compound & system & theory & remark & result \\
\hline
clean NiAl (110) facet & reaction Hf(OtBu)4 → C16H35HfO4* + H* (by C-H scission; Hf(OtBu)4 = tetrakis(tert-butoxo)hafnium), 0.92 nm² cell & rev-vdW-DF2//r2SCAN+rVV10 & r2SCAN+rVV10 missed its lab check on barriers; crowded by its periodic images & energy barrier with respect to the adsorbed state 0.97 eV; transition-state energy relative to the separated reactants -0.61 eV \\
hydroxylated ($\bar{1}$11) surface of monoclinic HfO$_2$ with terminal and bridging OH coverages of 2.3 and 2.3 nm⁻², respectively & reaction Hf(NMe2)4 → Hf(NMe2)3* + NMe2* (Hf(NMe2)4 = tetrakis(dimethylamido)hafnium) at a full inhibitor layer of aniline (bound by aniline + OH* → C6H6N* + H2O; 4.6 per nm²), 1.31 nm² cell, gas at 10 Pa & transition-state theory on rev-vdW-DF2//r2SCAN+rVV10 & not checked against measurements; from a constrained structure, not a true saddle; the final products' energy is unknown; the inhibitors move aside, over an unknown barrier; with estimated vibrations & log₁₀ of the net reaction rate per surface site (s⁻¹) at 150 °C, side reactions ignored -149.7; log₁₀ of the net reaction rate per surface site (s⁻¹) at 250 °C, side reactions ignored -122.8; log₁₀ of the net reaction rate per surface site (s⁻¹) at 350 °C, side reactions ignored -104.5 \\
amorphous SiO$_2$ surface with an OH density of 4.1 nm⁻² & reaction [C7H5O2]* + Ru(EtCp)2 → EtCp* + [C7H5O2]Ru(EtCp) (Ru(EtCp)2 = bis(ethylcyclopentadienyl)ruthenium) at a full inhibitor layer of benzoic acid (bound by PhCOOH + OH* → C7H5O2* + H2O; 3.4 per nm²), 1.45 nm² cell & HSE06-D3(BJ)//r2SCAN+rVV10 & not checked against measurements; from a constrained structure, not a true saddle; one patch of a glass that a learned potential made; the slab has a lower form & transition-state energy relative to the separated reactants 4.94 eV; energy barrier with respect to the adsorbed state 5.78 eV \\
clean TiN (100) facet & reaction Ru(tmm)(CO)3 → Ru(tmm)(CO)2* + CO* (Ru(tmm)(CO)3 = tricarbonyl(trimethylenemethane)ruthenium) at a full inhibitor layer of iodoethane (bound by EtI → C2H5* + I*; 1.7 per nm²), 1.78 nm² cell, gas at 10 Pa & transition-state theory on optB88-vdW//r2SCAN+rVV10 & not checked against measurements; an unconfirmed saddle; with estimated vibrations & log10 of the reverse rate constant in s⁻¹ at 250 °C 0.6 \\
clean Pt(111) surface & MoCl5 adsorbed on a full inhibitor layer of butanethiol (bound by BuSH → C4H9S* + ½ H2; 5.4 per nm²), less one molecule per cell,, 1.67 nm² cell & r2SCAN+rVV10 & not checked against measurements; the inhibitors move aside, over an unknown barrier & non-dissociative adsorption energy (negative if bound) -1.73 eV \\
clean Rh(111) surface & reaction MoO2Cl2 → MoOCl2* + O*, 0.99 nm² cell & r2SCAN+rVV10 & not checked against measurements; r2SCAN+rVV10's magnetism here may be an artefact & final-state energy with products adsorbed, relative to reactants at infinite separation -1.99 eV \\
bare Si0.5Ge0.5(100), with buckled dimers (p(2×2)) & Si3H8 adsorbed, 1.22 nm² cell & r2SCAN+rVV10 & one random arrangement of the alloy & minimum H(molecule)–Si(surface) distance 1.79 Å; largest Si-H bond stretch on adsorption 5 % \\
amorphous Al$_2$O$_3$ (7.2 OH per nm²) that has undergone O-H* + MoOF$_4$ → O-MoOF$_3$* + HF & reaction MoOF3* + H2 → MoHF3(OH)*, 1.11 nm² cell, gas at 10 Pa & transition-state theory on ωB97M-V//r2SCAN+rVV10 & not checked against measurements; a lower path may exist; one patch of a glass that a learned potential made; the product can fall back, so it assumes a further step that takes 1 s; the slab has a lower form; with estimated vibrations & log₁₀ of the net reaction rate per surface site (s⁻¹) at 150 °C, side reactions ignored -23.8; log₁₀ of the net reaction rate per surface site (s⁻¹) at 250 °C, side reactions ignored -20.6; log₁₀ of the net reaction rate per surface site (s⁻¹) at 350 °C, side reactions ignored -19.2; log₁₀ of the net reaction rate per surface site (s⁻¹) at 450 °C, side reactions ignored -18.2 \\